the aqueous cleavage of the Si-Br bond of SiH3-Br by HF2⁻, 3 further explicit waters, etchant at 1 mol/L, associative path by ωB97M-V/SMD//B3LYP-D4 (remark: this method missed its lab check; no saddle was found, so a constrained structure stands in for it) => Gibbs energy of the second transition state relative to the separated reactants (Si-Br breaks, 25 °C) -16.2 kJ/mol
clean W(110), reaction Mo(NMe2)4 → C8H23MoN4* + H* (by C-H scission; Mo(NMe2)4 = tetrakis(dimethylamido)molybdenum) at a full inhibitor layer of acetic acid (bound by AcOH → C2H3O2* + ½ H2; 7.4 per nm²), surface cell area 1.48 nm², p = 10 Pa by transition-state theory on rev-vdW-DF2//r²SCAN+rVV10 (remark: not checked against measurements; from a constrained structure, not a true saddle; the final products' energy is unknown; the inhibitors move aside, over an unknown barrier; with estimated vibrations) => log10 of the net rate per site in s⁻¹, ignoring competing reactions (150 °C) -59.1, log10 of the net rate per site in s⁻¹, ignoring competing reactions (250 °C) -49.0, log10 of the net rate per site in s⁻¹, ignoring competing reactions (350 °C) -42.1